crystal & symmetry & functional & result \\
\hline
Pt$_{4}$Cu$_{5}$Al & P$\bar{1}$ & r²SCAN & average QTAIM charge of Pt -0.85 e; average QTAIM charge of Cu 0.26 e; average QTAIM charge of Al 2.13 e \\
LuGa2 & Imma & r²SCAN & average QTAIM charge of Lu 1.47 e; average QTAIM charge of Ga -0.73 e \\
KPdPS$_{4}$ & I4/mcm & r2SCAN+rVV10 & average QTAIM charge of K 0.84 e; average QTAIM charge of Pd 0.39 e; average QTAIM charge of P 1.50 e; average QTAIM charge of S -0.68 e \\
Ba$_{5}$Ca$_{7}$ & Pmm2 & r²SCAN & average QTAIM charge of Ba 0.39 e; average QTAIM charge of Ca -0.23 e \\
LaPt$_{3}$Al$_{5}$ & Pnma & r²SCAN & average QTAIM charge of La 1.59 e; average QTAIM charge of Pt -3.59 e; average QTAIM charge of Al 1.84 e \\
perovskite-type Rh3ErB & - & r²SCAN & average QTAIM charge of Er 1.67 e; average QTAIM charge of Rh -0.54 e; average QTAIM charge of B -0.05 e \\
La$_{2}$Pt$_{2}$Sb & P4/mbm & r²SCAN & average QTAIM charge of La 1.58 e; average QTAIM charge of Pt -1.27 e; average QTAIM charge of Sb -0.62 e \\
NiCu$_{3}$ & Fm$\bar{3}$m & r²SCAN & average QTAIM charge of Ni -0.05 e; average QTAIM charge of Cu 0.02 e \\